Computed values

compound; symmetry; system; theory; remark; result; observed
MnGa2S3O; #1; -; DFT-PBEsol; -; formation energy -0.88 eV/atom; -
Ba2La2O2S3; C2/m; on the lattice of Sr2La2O2S3; DFT-PBEsol; without LO-TO splitting; highest zone-center phonon frequency 510 cm-1; -
GePb2Si2C4Sn; #1; -; DFT-PBEsol; -; bulk modulus 121 GPa; -
Fe3Rh4Ge (iron rhodium germanide); #123; at 8 GPa; hybrid DFT (HSE06); -; theoretical band gap 0.00 eV; -
SrMgPt2Al; I-4m2; -; optPBE-vdW; -; volume 21.1 Å³/atom; -
Ti4CSb2N; #164; -; DFT-PBEsol; -; "lowest optical phonon at the zone centre (negative if imaginary) 83.66 cm⁻¹; resistivity from phonons at 300 K (in the basal plane) 16.63 μΩ cm; resistivity from phonons at 300 K (along c) 34.86 μΩ cm; electron-phonon coupling constant λ 0.386; electrons' mean free path at 300 K 6.228 nm"; -
Cs2TlVSe4 (cesium thallium vanadium selenide); #121; at 1 GPa; DFT (r2SCAN); -; theoretical smallest direct gap 1.897 eV; -
hexagonal cadmium selenide; -; at 0.5 GPa; DFT-PBEsol; -; theoretical band gap 0.56 eV; CdSe (P63mc) at ambient pressure: band gap = 1.8 eV (0 K)